{"compound": "a shorted capacitor of wurtzite Zn0.67Mg0.33O (0001) between N-ended TaN(111) electrodes", "system": "8 cation planes thick, ordered alloy with zigzag chains of the rarer cation, rock-salt TaN strained to fit the film, abrupt single-domain model, at the interface that the polarization points away from", "method": "r2SCAN+rVV10", "remark": "not checked against measurements; an electrode reconstructed", "out-of-plane separation Δz between the film's outermost cations and the electrode's terminating plane [angstrom]": 2.86, "intralayer buckling of the electrode's 1st layer [angstrom]": 0.01, "net Bader charge on the half of the electrode adjacent to the interface [e/nm²]": 2.51, "average Bader charge of the film's outermost O atoms [e]": -1.37, "maximum height of the film's O atoms above its outermost cation plane [angstrom]": 0.57}
{"compound": "gas-phase dissociative electron attachment e⁻ + HfCp(NMe2)3 → HfCp(NMe2)2 + NMe2⁻", "method": "B2GP-PLYP-D3(BJ)//ωB97X-D3(BJ)", "remark": "not checked against measurements", "thermochemical onset at 0 K [eV]": 3.53}
{"compound": "otherwise H-terminated Si(001)-(2×1)", "system": "reaction Si2H6(g) → Si2H5* + H* (dissociative adsorption) at the two atoms of one dimer (bare Ge and bare Ge), 2.36 nm² cell", "method": "transition-state theory on ωB97M-V//r2SCAN+rVV10", "remark": "r2SCAN+rVV10 missed its lab check on barriers", "decadic logarithm of the rate per available site in 1/s, from the gas phase over the barrier, at 1 Torr and 400 °C": 0.9, "decadic logarithm of the rate per available site in 1/s, from the gas phase over the barrier, at 1 Torr and 600 °C": 1.1, "decadic logarithm of the rate per available site in 1/s, from the gas phase over the barrier, at 1 Torr and 800 °C": 1.3, "decadic logarithm of the rate per available site in 1/s, from the gas phase over the barrier, at 1 Torr and 1000 °C": 1.5, "log₁₀ of the first-order rate constant for reaction from the adsorbed state, in s⁻¹, at 400 °C": 7.8, "log₁₀ of the first-order rate constant for reaction from the adsorbed state, in s⁻¹, at 600 °C": 8.7}
{"compound": "formation of W((CH3)3CN)* and (CH3)3CN* from W((CH3)3CN)2* on the W(110) slab", "method": "harmonic transition-state theory on rev-vdW-DF2", "remark": "this method missed its lab check on barriers; no saddle, and the path may rise further", "log10 of the rate constant of the forward reaction in s⁻¹ at 200 °C": 4.5, "log10 of the rate constant of the forward reaction in s⁻¹ at 300 °C": 5.9, "log10 of the rate constant of the forward reaction in s⁻¹ at 400 °C": 6.9}
{"compound": "SiI2N(C(CH3)(NCH(CH3)2))(CH(CH3)2)* → iPr-amd* + SiI2* on the Si-terminated NiSi2(111) surface", "system": "iPr-amd: N,N'-diisopropylacetamidinate", "method": "harmonic transition-state theory on optB88-vdW//rev-vdW-DF2", "remark": "the same calculation in rev-vdW-DF2 missed its lab check on barriers; a reactant or product has no intact minimum; further bonds break past the saddle", "log10 of the rate constant of the forward reaction in s⁻¹ at 200 °C": 5.9, "log10 of the rate constant of the forward reaction in s⁻¹ at 300 °C": 7.2, "log10 of the rate constant of the forward reaction in s⁻¹ at 400 °C": 8.1}
{"compound": "bare Ru(0001)", "system": "loss peak (mostly the C-H stretch of CH3 bonded to Ru and Si; the lower in wavenumber of 2 such) in the infrared difference spectrum (after less before, reacting groups only, field normal to the surface, 20 cm-1 line width) of the step Cl* + SiMe3* → SiMe3Cl (earlier: SiMe3Cl dissociates at its bond to Cl), 1.0 nm² cell", "method": "r2SCAN+rVV10", "remark": "not checked against measurements; the product may have lower forms", "integrated IR intensity of a single line as high as the loss peak, per cell [km/mol]": 1.3}
{"compound": "OH-terminated a-MoO3 (4.1 OH/nm²) as a model for molybdenum native oxide", "system": "reaction Mo(cht)(CO)3 → Mo(cht)(CO)2* + CO (Mo(cht)(CO)3 = tricarbonyl(cycloheptatriene)molybdenum), 1.46 nm² cell, gas at 10 Pa", "method": "transition-state theory on r2SCAN+rVV10", "remark": "this method missed its lab check on sticking probabilities; an electron probably moves on adsorption; an upper limit; from a constrained structure, not a true saddle; one patch of a glass that a learned potential made; with estimated vibrations", "log10 of the net turnover frequency in s⁻¹ at 150 °C, neglecting competing reactions": 3.3, "log10 of the net turnover frequency in s⁻¹ at 250 °C, neglecting competing reactions": 2.7, "log10 of the net turnover frequency in s⁻¹ at 350 °C, neglecting competing reactions": 2.2, "log10 of the net turnover frequency in s⁻¹ at 450 °C, neglecting competing reactions": 1.7}
{"compound": "LuNiGe3", "space_group": "Cmmm", "system": "r2SCAN structure, axes c < a < b", "method": "PBEsol + Boltzmann transport with a constant mean free path", "remark": "not checked against measurements", "orbital contribution to the transverse MR ratio (3-axis avg., B·λ = 100 T·nm) [%]": 2.6, "orbital contribution to the transverse MR ratio (3-axis avg., B·λ = 1000 T·nm) [%]": 66, "orbital contribution to the longitudinal magnetoresistance at Bλ = 100 T nm, averaged over x, y and z [%]": 0.90, "orbital contribution to the longitudinal magnetoresistance at Bλ = 1000 T nm, averaged over x, y and z [%]": 16}